Computed values

Calculations on Sr5Se4Te [No. 87] with DFT-LDA yield a calculated lowest direct band-gap energy E_dir of 2.257 eV.
Calculations on the (010) surface of Ag2InSe2S [Cc] (6.2 Å film) with DFT (PBEsol) yield a γ_surf of 0.43 J/m^2.
Calculations on the La-Ni-Zn compound La2Ni2Zn [No. 12] with DFT (PBEsol) yield an average volume per atom of 19.5 A^3/atom.
Calculations on a Co_Ta^{0} center (next to 12 Co, 3 Ta and 1 Ti) in Ti-Ta-Co-Cu compound TiTa3Co7Cu [No. 156] (36-atom cell, from the pure elements) with PET-OMat-S (machine-learned potential) yield a defect formation energy of 0.46 eV.
Calculations on Zr5CuSb3 (zirconium copper antimonide) [No. 193] with OFR2 yield a density of electronic states g(E) within roughly 0.4 eV on either side of the Fermi level of 0.593 states/eV per atom.
With DFT (PBEsol), we obtain for a sheet of V2CdBr6 an IP of 4.53 eV.
With hybrid DFT (HSE06), we obtain for the (10-10) surface of Sc2ZnAl3 [P63/mmc] (13.8 Å film) an electron work function of 3.62 eV.
With r²SCAN+SOC, we obtain for a V_C^{0} center (site 1 of 2) in Nb2TiC3 (niobium titanium carbide) [No. 12] (36-atom cell, from the pure elements) (remark: doubtful: it includes the strain energy of another functional's geometry) a defect formation energy of 0.35 eV.